DFT-r2SCAN run on Ge₃Hf₃N₈ (P6̄), -1% (0001) biaxial strain finished: orientationally averaged effective hole mass (harmonic average) = 1.432 m0, E_strained − E_unstrained = 2.722 meV/atom, average in-plane normal stress (+ tensile, − compressive) = -2.776 GPa